Calculated properties

Co3PdSi4 (space group R3)
functional: DFT-PBE
remark: doubtful
N(E) within ~0.4 eV of E_F: 0.356 states/eV per atom

ordered Hf0.75Zr0.25Se0.75S0.25Te (space group Cm)
functional: PBE+D3(BJ)
calculated density: 7.379 g/cm3
average nearest-neighbor distance: 2.701 Å
cell length a: 26.35 Å
unit cell dimension b: 3.778 Å
c-axis length: 6.551 Å
lattice angle β of the conventional cell: 104.0 degrees